formula, space group, case, theory, remark, average volume per atom [Å³ per atom]
ordered Cd0.2Hg0.8S, "I-4m2, tetragonal", +1.5% [110] uniaxial strain, Stillinger-Weber (force field), -, 25.2
FeScO3, "R32, rhombohedral", -, DFT-PBEsol, not the ground state, 10.8
Hf6AlSiC4, P-6m2, -, DFT-PBEsol, -, 14.7
NbAlB4, Pmmm, -, PET-MAD-S 1.6 (machine-learned potential), -, 8.9